Computed values

Cu2O (space group Pn-3m), N on O's site next to Zn on Cu's site, charge 0, atom: Zn with 1 N at 1.83 Å and 1 O at 1.86 Å, part of the defect | r2SCAN ΔSCF (remark: such values missed their lab check, which had only other elements) | Zn 2p initial-state CLS vs. Zn_Cu (q = +1) -0.68 eV